First-principles data

With HSE06, we obtain for the Cd_Sn defect in orthorhombic tin monosulfide (space group Pnma, #62) (1 out of 16) a theoretical largest energy gap near the Fermi level of 1.427 eV and a theoretical highest occupied to lowest unoccupied eigenvalue gap of 1.427 eV. Measurements on undoped SnS (orthorhombic, Pnma) find a band gap of 1.08 eV (single crystal, 300 K, indirect, optical absorption).

With PBEsol, we obtain for cubic TiNbVIr (space group F-43m, #216) an atomic volume of 14.6 Å3/atom.

With PBEsol, we obtain for tetragonal Zr4VCN4 (space group I4mm, #107) an elastic tensor component C13 of 108.1 GPa, an elastic tensor component C33 of 549.0 GPa, an elastic tensor component C44 of 129.6 GPa, a largest local magnetic moment (spin contribution) of 0.282 Bohr magnetons, a Poisson's ratio from the Hill-averaged bulk and shear moduli of 0.240 and a longitudinal wave speed c_L in a polycrystal of 8.121 km s⁻¹.

With r²SCAN, we obtain for Mn substituting for Hf in Hf2AlGe4 (space group P-4m2) (1 in 8) a substitutional energy of 2.34 eV.

Calculations on the Sn_Ga defect (11-fold site) in hexagonal Mg7Ga4 (space group P-6m2, #187) (1 out of 12) with TM yield a density of states within about 0.4 eV of the Fermi energy of 0.320 states/eV per atom.

With LDA, we obtain for the Se_Te defect (site 3 of 3) in triclinic Sc5GeTe5 (space group P-1, #2) (1 out of 15) (remark: doubtful: it includes the strain energy of another functional's geometry) a substitutional energy of -0.74 eV.

Calculations on triclinic In7Al28As12S2Sb21 (space group P1, #1) (short dopant–dopant distance) with PBEsol (remark: doubtful) yield an E_int of the pair (< 0 for attraction) of -0.194 eV.

Calculations on Ca8Mg2In (space group Imm2) with PBEsol yield a density of states within about 0.4 eV of the Fermi energy of 0.935 states/eV per atom.